Calculated properties

Within r2SCAN, the (010) surface of MgCdZn2O4 (Amm2) (3.9 Å film) is found to have an electron work function of 5.8 eV.

An atomically thin sheet of HfSSe (P2/m) (2-layer) was studied in HSE06@PBE, where its computed band gap Eg equals 1.3 eV.